Computed values

Calculations on cubic BFN (Ba₂FeNbO₆) (space group No. 225) with MACE-MPA-0 (machine-learned potential) yield an elastic Debye temperature θD of 457.6 K.